First-principles data

NbOBrI₂ (space group C2/m, #12), neutral V_Br, 30-atom cell by r2SCAN meta-GGA -> total spin magnetic moment of the cell 1 μB
RuCoAl₂ (space group Pmm2, #25), neutral Cᵢ, 24-atom cell by DFT-LDA -> mean density of states in a window of roughly ±0.4 eV centred on EF 0.457 states/eV per atom
Zr₂Al₂Si₂C₅ (space group R3̄m, #166) by r2SCAN+SOC -> mean density of states in a window of roughly ±0.4 eV centred on EF 0.127 states/eV per atom
Zn₈SSe₇ (space group P1, #1) by r2SCAN meta-GGA -> unit cell dimension a 6.885 Å, b-axis lattice constant 7.644 Å, c-axis lattice parameter 7.644 Å
BaPd2Au4 (space group I4/mmm) by BEEF-vdW (remark: doubtful: it includes the strain energy of another functional's geometry) -> ΔHf -0.40 eV/atom
BaAu₂Si(110) slab (space group I4₁/amd, #141), 3.8 Å film by WC -> valence band maximum below the vacuum level 3.43 eV
Hf₂ZrTaSe₈ (space group Pm, #6), freestanding sheet, 1 layer by rev-vdW-DF2 -> ΔHf -1.11 eV/atom
Ba₆PtAu₂Zn (space group R3, #146), neutral V_Au (next to 6 Ba and 1 Pt), 30-atom cell by r2SCAN+SOC -> mean density of states in a window of roughly ±0.4 eV centred on EF 0.839 states/eV per atom
GeSi₂(001) slab (space group Pmna, #53), 5.5 Å film, hydrogen-capped by HSE06 hybrid DFT -> valence band maximum below the vacuum level 5.55 eV
Co₃Pd₂ (space group P6₃/mmc, #194), In_Pd, 25% In by r2SCAN meta-GGA -> mean density of states in a window of roughly ±0.4 eV centred on EF 0.787 states/eV per atom, spin polarization P close to the Fermi level -64.02 %, total spin magnetic moment of the cell 12.57 μB, largest local spin magnetic moment μ_spin 2.165 μB
MnNi2, (001) film, about 11 Å thick ({100} on the underlying cubic axes), with Pd for the outermost Mn by HSE06 hybrid DFT -> calculated E_gap 0.00 eV
HfZrSeTe₃ (space group P1, #1) by optPBE-vdW -> mean density of states in a window of roughly ±0.4 eV centred on EF 0.241 states/eV per atom
Pt₂Co₃Ni₂Al₇ (space group P2/m, #10) by SevenNet-l3i5 (machine-learned potential) -> K0 178 GPa
BaSrW₂O₈(100) slab (space group I4̄m2, #119), 11.8 Å film by vdW-DF3-opt1 -> conduction band minimum below the vacuum level 2.89 eV
Ru₅Ir(101̄0) slab (space group P6̄2m, #189), 12.1 Å film by HSE06 hybrid DFT -> calculated E_gap 0.00 eV
Ba₂Mg₄InGa₃ (space group P4̄m2, #115), Ge_In, 1 in 4 by r2SCAN meta-GGA -> unit cell dimension a 4.788 Å, c-axis lattice parameter 11.65 Å, average of the 4 shortest interatomic distances from the doping site 2.716 Å, relative change in volume per atom -0.910 %
Co₂Ag(101̄1) slab (space group P3̄m1, #164), 8.9 Å film by r2SCAN meta-GGA -> ⟨dNN⟩ 2.466 Å, z_max − z_min of the slab's atomic positions 7.876 Å, minimum interatomic distance 2.370 Å
RuRh₂Al₃ (space group P4/mmm, #123), Zn_Al (8-fold site), 1 in 12 by AM05 -> mean density of states in a window of roughly ±0.4 eV centred on EF 0.360 states/eV per atom
Mg₃PdGa₂Al₃(101̄0) slab (space group P6̄2m, #189), 11.9 Å film by rev-vdW-DF2 (remark: doubtful: it includes the strain energy of another functional's geometry) -> surface formation energy 1.06 J/m²
Ni₂InSn (space group Pmm2, #25), Cu_Ni (site 1 of 4), 1 in 12 by r2SCAN+SOC (remark: doubtful: the average over energy may be far from the value at the Fermi level itself, and can even change the other way) -> mean density of states in a window of roughly ±0.4 eV centred on EF 0.469 states/eV per atom
CuGaSn(112̄0) slab (space group R3̄m, #166), 10.7 Å film by r2SCAN meta-GGA -> surface formation energy 0.71 J/m²
BiGaO₃ (space group Pnma, #62) by r2SCAN+D3(BJ) -> ΔHf -1.68 eV/atom
Sb₄SeTe₅ (space group Cm, #8), neutral V_Te (site 2 of 5), 30-atom cell, from the pure elements by r2SCAN+D3(BJ) -> formation energy 1.63 eV
Ni3Al2 (space group Fdd2) by EAM (force field) -> K0 170 GPa
CuAl₄(101̄1) slab (space group R3̄m, #166), 4.9 Å film by HISS (remark: doubtful: it includes the strain energy of another functional's geometry) -> surface formation energy 0.96 J/m²
TaWCr₂ (space group P4/mmm, #123), neutral V_Ta, 32-atom cell by vdW-DF3-opt2 -> mean density of states in a window of roughly ±0.4 eV centred on EF 0.865 states/eV per atom
PtSSe (space group R3̄m, #166), freestanding sheet, 2 layers by r2SCAN+rVV10 -> calculated E_gap 1.39 eV
YPd2Si (space group P63/mmc), (10-10) surface, 11.0 Å film by DFT (PBEsol) -> surface formation energy 1.84 J/m²
Zr₃PtNi₂Zn₃ (space group P31m, #157), neutral Zn_Ni, 27-atom cell by SOGGA -> mean density of states in a window of roughly ±0.4 eV centred on EF 0.716 states/eV per atom
neptunium antimonide (NpSb) (space group Fm3̄m, #225), (001) face, 18.4 Å film by PBEsol+D3(BJ)-ATM (remark: doubtful: it includes the strain energy of another functional's geometry) -> surface formation energy 1.28 J/m²
MnNi₂Zn(110) slab (space group Fm3̄m, #225), 8.0 Å film by r2SCAN meta-GGA -> calculated E_gap 0.00 eV
LaPt₄Zn (space group Cmmm, #65), Cu_Zn, 1 in 6 by vdW-DF-cx -> mean density of states in a window of roughly ±0.4 eV centred on EF 0.451 states/eV per atom